* orthorhombic (Pca2_1) Hf0.5Zr0.5O2(001) ferroelectric capacitor with O-terminated IrO2(100) electrodes at zero bias, 8 cation planes thick, ordered alloy, rutile IrO2 strained to fit the film, abrupt single-domain model, polarization counted from cubic fluorite, with 1/2 O removed and 1/2 F added for each outermost cation at its top interface, polarized toward the top interface: LDA on r2SCAN+rVV10 geometries (remark: not checked against measurements; an electrode reconstructed; the film became distorted at an interface; the reference film became distorted at an interface; includes any change in the interface's reconstruction) energy change from the stoichiometric interface (relative to O2 and F2 at 0 K, uncorrected) -0.58 eV per O replaced